Calculated properties

We ran DFT (r2SCAN) on Ba2CaO2Cl2 (I4/mmm) and found that its nearest neighbours (Ca–O) is 2.25 Å, its nearest neighbours (Ba–O) is 2.83 Å and its nearest neighbours (Ca–Cl) is 2.84 Å.
When CuAgZn6 (P-6m2) is calculated with DFT (r2SCAN), the nearest neighbours (Cu–Zn) is 2.65 Å, the nearest neighbours (Zn–Zn) is 2.66 Å and the nearest neighbours (Ag–Zn) is 2.70 Å.
We ran DFT (r2SCAN) on Sc2Ni4Al3 (Cmce) and found that its nearest neighbours (Ni–Al) is 2.37 Å and its nearest neighbours (Sc–Ni) is 2.65 Å.
When Sc2NiSe (Cmcm) is calculated with DFT (r2SCAN), the nearest neighbours (Ni–Ni) is 2.49 Å, the nearest neighbours (Sc–Ni) is 2.62 Å and the nearest neighbours (Sc–Se) is 2.73 Å.